| Crystal | System | Theory | Remark | Result |
|---|---|---|---|---|
| INT2 for Si–Ge bond cleavage in Si(GeH3)(OH)2-GeH3 (SiGe cluster model) by aqueous HF2⁻ | no further explicit waters, etchant at 1 mol/L, associative path; at this point: with the bond broken and a new group on the center | ωB97M-V/SMD//B3LYP-D4 | - | q_IAO(central Si) 1.61 e; IAO charge on the leaving Ge -0.33 e; Wiberg bond order (WBO) of the new silicon–fluorine bond 0.60 |
| HfCl2I + Cl channel of gas-phase HfCl3I dissociation | - | ωB97M-V//ωB97X-D3(BJ) | not checked against measurements | BDE(0 K) 5.21 eV |